Simulation summary

[MACE-MPA-0 (machine-learned potential)] tetragonal Pt2NiCu9 (P4/mmm): energy of formation = -0.09 eV/atom
[SevenNet-0 (machine-learned potential)] monoclinic ordered Pt2Ge0.25Si0.75 (C2/m) (remark: doubtful): energy of formation = -0.63 eV/atom